Calculated properties

Calculations on Ti2Se (space group P63/mmc) with r²SCAN yield a mean density of states in a window of roughly ±0.2 eV centred on EF of 0.659 states/eV per atom.